Computed values

compound  symmetry  case  functional  remark  E_surf [J m-2]
Mn₃Cu₄Ge₂  No. 189  (101̄0) slab, 12.0 Å slab  HISS  doubtful: it includes the strain energy of another functional's geometry  0.96
Sc₂GeSe  No. 166  (101̄0) slab, 4.4 Å slab  HSE06  doubtful: it includes the strain energy of another functional's geometry  1.10
Zn2In3  P4/mbm  (101) surface, 12.6 Å film  HISS  doubtful: it includes the strain energy of another functional's geometry  0.51
SrPtPdO6  P312  (11-20) surface, 5.2 Å film  r²SCAN+rVV10  -  1.36